{"compound": "Na3InS3 (100) surface", "space_group": "C2/c, No. 15", "method": "r²SCAN", "surface energy [J/m²]": 0.34}
{"compound": "RbNbSBr4", "space_group": "C2, No. 5", "method": "DD-r²SCANH with spin-orbit coupling", "theoretical band gap [eV]": 3.69}
{"compound": "Magnéli phase V6O11 (001) surface", "method": "r²SCAN", "work function [eV]": 4.76}
{"compound": "chalcopyrite CuBSe2", "method": "r²SCAN+rVV10", "net moment [μB per atom]": 0.00}
{"compound": "Ca2PtN2", "space_group": "Immm, No. 71", "method": "HSE", "theoretical least direct gap [eV]": 1.51, "theoretical band gap with spin-orbit coupling [eV]": 0.63}
{"compound": "GeSi3O8", "space_group": "P3221", "system": "start: r²SCAN", "method": "GW (G0W0@r²SCAN)", "theoretical band gap [eV]": 8.86}
{"compound": "Ba3V2O7", "space_group": "I4/mmm, No. 139", "method": "HSE", "theoretical least direct gap [eV]": 1.76}
{"compound": "breithauptite (nickel antimonide)", "space_group": "P63/mmc, No. 194", "system": "(10-10) slab, non-spin-polarized", "method": "r²SCAN", "surface energy [J/m²]": 0.88}
{"compound": "CoTi2Se4", "space_group": "C2/m, No. 12", "method": "r²SCAN", "shear modulus [GPa]": 48, "Young's modulus [GPa]": 117}
{"compound": "M-yttrium tantalate", "system": "cobalt at an interstitial site", "method": "r²SCAN, against HSE06's band edges", "defect's donor level, below the conduction-band bottom [eV]": 0.95, "defect's acceptor level, above the valence-band top [eV]": 5.04, "defect's deepest level, from the nearer band edge [eV]": 2.68}
{"compound": "Ni8GaB15O32", "space_group": "P1, No. 1", "method": "r²SCAN+U", "theoretical band gap [eV]": 3.88}
{"compound": "GdLu3S6", "space_group": "P21/m, No. 11", "method": "r²SCAN", "density [g/cm³]": 6.54, "energy above competing phases [meV/atom]": 3, "cohesive energy [eV/atom]": 5.81}